Simulation summary

compound  symmetry  method  result
PdAl4Si  R-3m  rMS-RPBEl  density of electronic states g(E) within roughly 0.2 eV on either side of the Fermi level 0.309 states/eV per atom
Ag3PSe4  Pmn21  evGW0@r2SCAN  computed lowest direct band-gap energy E_dir 1.488 eV